formula & symmetry & case & theory & remark & result \\
\hline
uncovered (110) face of molybdenum & - & S atom (bonded to 4 Mo of the surface) of reacted SF4 (split into S (on Mo) and 4 × F (on Mo)), adsorbed at an areal density of 0.89/nm² & PBEsol ΔSCF on r²SCAN+rVV10 geometries & not checked against measurements; other products may be lower & XPS chemical shift of S 2p3/2 vs. S bonded to 4 F in SF$_4$(g) (adsorbate-free surface work function added) -10.53 eV \\
amorphous In-Ga-Zn-O (In:Ga:Zn = 3:1:1) & - & H atom (neighbours In at 1.82 Å (which has 4 O), In at 1.93 Å (5 O); nearest O at 2.64 and 2.68 Å) at an O vacancy with one H 3.9 Å away (charge +1; as H on metal; the missing O was bonded to 1 In and 3 Zn; the metals nearest to the vacant site are Zn at 2.0 Å, Zn at 2.1 Å, Zn at 2.4 Å, In at 2.5 Å and In at 3.0 Å) & r2SCAN & such values missed their lab check, which had only other elements; a learned potential made the glass & ²H quadrupole coupling constant C_Q 0.062 MHz; electric field gradient asymmetry parameter 0.25 \\
Ba-doped polar orthorhombic HfO$_2$ (Pca2₁) with Ba on 6.25% of cation sites and charge-compensating vacancies on 3.12% of O sites & - & epitaxially strained to the (111) plane of the polar phase at 0% biaxial strain, in its own lowest-energy orientation, single Hf$_{30}$Ba$_2$O$_{62}$ SQS & r²SCAN+rVV10 & - & cell volume normalised by the number of cation sites 33.73 Å^3; average in-plane normal stress, (σ$_1$ + σ$_2$)/2, tension positive -0.2 GPa \\
otherwise H-covered Si(110) & - & band of the symmetric Si-Cl stretch of Cl bonded to Si (mixed with the Si-Si stretch of Si bonded to three Cl and Si; the higher in wavenumber of 2 such; one mode per cell) at the reacting site after the step SiCl4(g) → SiCl3* + Cl* (at two bonded surface atoms (bare Si and bare Si)), 1.3 nm² cell & rev-vdW-DF2 & the product may have lower forms & d$_{avg}$ of the bonds involved in the stretching mode 2.066 Å \\
SiH$_3$* on Ir(111) bearing 2.5 pre-adsorbed N,N′-dimethylacetamidinate (Me-amd) ligands per nm² & - & 1.61 nm² cell, Me-amd: N,N'-dimethylacetamidinate & rev-vdW-DF2 & a bond is so stretched that an adsorbate may be little more than its pieces & Bader net charge Q$_{ads}$ 0.63 e; adsorption-induced work function change 0.02 eV; highest adsorbate normal-mode frequency (harmonic approximation) 2036 cm-1 \\
tetragonal O4 Si1 Zr1 & I4$_1$/amd & La–Y defect pair (La$_{Zr}$–Y$_{Zr}$), lowest-energy structure taken separately for each charge & DD-r²SCAN & not checked against measurements & trap level E$_t$ − E$_v$ (1+/0) 0.84 eV; pressure coefficient of the energy separation from the VBM up to the (+1/0) level -3 meV/GPa; rate of change with pressure of E$_C$ − E$_T$ for the (+1/0) level 30 meV/GPa \\
hydroxylated anatase TiO2(001), with 4.7 terminal OH per nm² & - & N atom (in C4H13N2Si; bonded to 2 C and Si; accepting an H bond from O) of the adsorbed product of the step O-H* + SiH(NMe2)3 → O-SiH(NMe2)2* + HNMe2, coverage 0.78 per nm² & HSE06 ΔSCF on r²SCAN+rVV10 geometries & its lab check passed, but had no case like this; the real surface's full reconstruction is left out; the product may have lower forms & N 1s core ionization energy (relative to the vacuum level of the surface with no adsorbate, calibrated using one experimental peak) 404.41 eV \\
reaction CH$_2$OH* → HCHO* + H* on Al-terminated D023-ZrAl$_3$(110) & - & - & r²SCAN+rVV10//rev-vdW-DF2 & not checked against measurements & ΔE of reaction with adsorbates at infinite separation -0.26 eV \\
H_i in amorphous In$_2$O$_3$ & - & 180-atom model no. 7 & r²SCAN + transition-state theory & a learned potential made the glass; the activation energy is too high, to judge by measurements & log10 of the defect diffusivity in cm²/s, charge +1, 100 °C -20.1; log10 of the defect diffusivity in cm²/s, charge +1, 200 °C -16.3; log10 of the defect diffusivity in cm²/s, charge +1, 300 °C -13.8 \\
Al1 N1 & - & Ge–Li defect pair (Ge$_{Al}$–Li$_{Al}$), charge +1, spin 1, about C1 symmetry, nucleus: N with 3 Al at 1.89 to 1.90 Å and 1 Li at 2.30 Å, 3.45 Å from the atom with the most spin & r²SCAN on HSE06 geometries & the ground state is unsure; in a test radical the isotropic part was over 25% off the all-electron value & isotropic hyperfine parameter A$_{iso}$ of ¹⁴N 19.8 MHz; ¹⁴N dipolar HFCC A$_{dip}$ (A∥ = A$_{iso}$ + 2A_dip) 15.9 MHz \\
(CH3)2NNH2(ads) → CH3N(CH2)NH2(ads) + H(ads) on the Ni(111) surface & - & - & rev-vdW-DF2 & not checked against measurements & ΔE of reaction with adsorbates at infinite separation -0.10 eV \\
hexagonal C1 Si1 & P6$_3$mc & V_C at the C core of the vacancy-type Frank partial, 4H polytype, b = 1/4[0001], ξ along ⟨11-20⟩, faulted (0001) plane, lowest-energy core among those searched, 12.3 Å line length per defect & HSE06 on r²SCAN geometries & the same calculation in r2SCAN missed its lab check in Si; may include the metastable core's own relaxation & dislocation binding energy for a Fermi level 0.74 eV above the valence band maximum, positive if attractive 2.96 eV; dislocation binding energy for a Fermi level 2.27 eV above the valence band maximum, positive if attractive 4.58 eV \\
cuprite (Cu$_2$O) & - & interstitial H (H$_{i}$), total spin moment of 0 μB in the +1 charge state and 1 μB in the 0 charge state, with a metastable structure in the +1 charge state & r2SCAN & such energies were too low in their lab check & vertical emission energy for radiative capture of an electron by the defect in charge state +1 0.64 eV; vertical hole photoionization energy of the defect in charge state +1 0.15 eV \\
cubic C & Fd$\bar{3}$m & In on a lattice site (In$_{C}$), charge 0, spin 1/2, about C3v symmetry, nucleus: C with 3 C at 1.49 Å and 1 In at 1.95 Å, with the most spin & HSE06 & - & smallest-magnitude principal value of the ¹³C hyperfine tensor 8.39 MHz; ¹³C hyperfine tensor eigenvalue with the second-largest absolute value 8.39 MHz; ¹³C hyperfine tensor eigenvalue with the largest absolute value 169 MHz; core spin-polarisation contribution to the ¹³C Fermi contact term -64.1 MHz \\
Al7BN8 & Cm & interstitial Ta, an ordered alloy, with the pure elements as reservoirs & rev-vdW-DF2 with HSE06 band edges & a lower state may be missing; the guest may have taken a host atom's site; an unsure finite-size correction; not checked against measurements & defect formation energy at mid-gap 3.95 eV; most stable charge state with the Fermi level at midgap 3 e \\
unpassivated germanium (100) in the p(2×2) tilted-dimer structure & - & C atom (in C5H5; bonded to H and 2 C; C-C 1.41 to 1.45 Å; one of 2 alike) of the adsorbed product of the step MgCp2 → Mg(C5H5)* + C5H5*, adsorbed at an areal density of 0.78/nm² & HSE06 ΔSCF on r²SCAN+rVV10 geometries & its lab check passed, but had no case like this; the product may have lower forms & C 1s core ionization energy (relative to the vacuum level of the surface with no adsorbate, calibrated using one experimental peak) 289.39 eV \\
diffusion of subsurface H toward the Ti(0001) surface & - & 1.9 H/nm², subsurface (≤ 2.15 Å deep) → surface, most stable site of each, w/o tunneling & BEEF-vdW + harmonic transition-state theory on rescaled rev-vdW-DF2 geometries and vibrations & the same calculation in rev-vdW-DF2 missed its lab check; magnetic, but relaxed without spin & log10 of the rate coefficient in 1/s at 200 °C 9.3; log10 of the rate coefficient in 1/s at 300 °C 10.0; log10 of the rate coefficient in 1/s at 400 °C 10.5 \\
wurtzite GaN & P63mc & Sn on Ga's site next to interstitial F, charge +1, spin 1/2, about C1 symmetry, nucleus: Ga with 4 N at 1.95 to 1.96 Å, 2.68 Å from the atom with the most spin & PBEsol on HSE06 geometries & - & ⁶⁹Ga quadrupolar coupling constant C$_Q$ -2.84 MHz; Voronoi atomic spin population ρ 0.000 electrons \\
SiO2 on Si0.75Ge0.25(001) strained to Si & - & Si dangling bond (backed by two Si and one Ge, a model of the Pb1 centre) near the interface, 1.0 Å into the Si0.75Ge0.25 from interface 1, total charge 0, reaction: Si-F + H2O → Si-OH + HF & r2SCAN & one path at one site in one model; not checked against measurements & reaction energy (negative = exothermic) 0.39 eV \\
heavily beryllium-doped silicon (Fd-3m, 3.12% of sites substituted, 1.5×10²¹ cm⁻³) & - & periodic neutral impurities, r2SCAN lattice of the undoped host, spin-orbit coupling neglected & TASK on r²SCAN geometries & the same calculation in HSE06 missed its lab check & theoretical E$_g$(doped) − E$_g$(undoped), taken between host-like band edges -0.166 eV \\
cubic Al3 Lu1 & Pm$\bar{3}$m & C–vacancy defect pair (C$_{i}$–V$_{Al}$) & RPBE + defect scattering theory & not checked against measurements & residual resistivity increase per at.% of defects, dilute limit 17.8 μΩ cm per at.% \\
amorphous In-Ga-Zn-O (In:Ga:Zn = 2:1:3) & - & O atom (neighbours Zn at 1.91 Å (which has 4 O), Ga at 1.91 Å (4 O), Zn at 1.96 Å (4 O), In at 2.26 Å (6 O); 2.78 Å from the defect) at an O vacancy (charge 0; the missing O was bonded to 2 In and 1 Zn; nearest metals In at 2.0 Å, Zn at 2.3 Å, In at 2.6 Å, Zn at 2.6 Å and In at 3.0 Å) & r2SCAN & not checked against measurements; a learned potential made the glass; it may ionize in a larger cell; with the core hole its sign may differ & initial-state oxygen 1s core-electron binding energy minus its mean value in the film without defects 0.55 eV; initial-state O 1s core-level binding energy shift relative to the same atom in the defect-free structure 0.34 eV \\
one He atom on free-standing 1H-MoSe$_2$ monolayer doped with one O on an upper-face Se site & - & - & RPBE-D3(0) on r²SCAN+rVV10 geometries & r2SCAN+rVV10 missed its lab check on the few such cases measured; partly strain, at r2SCAN+rVV10's lattice constant & transition-state energy E$_{TS}$ for crossing the membrane, relative to the free gas 4.91 eV; E$_b$ for crossing the sheet from the upper-side physisorption well 4.95 eV \\
interstitial O near the interface of amorphous Al2O3 on bixbyite In2O3(001) & - & 5.0 Å into the amorphous Al2O3 from interface 1, bonded to 2 Al + 1 O at charge 0, bonded to 3 Al at charge -2 & HSE06 & one site in one model; its depth differs with its charge; this method missed its lab check & effective correlation energy U_eff at charge state -1 -0.88 eV \\